DFT results

When ZrSeS (Imma) is calculated with DFT (r2SCAN), the incompressibility is 42 GPa. We ran DFT (r2SCAN) on MgHg₂Se₃ (Cm, #8) and found that its incompressibility is 50 GPa.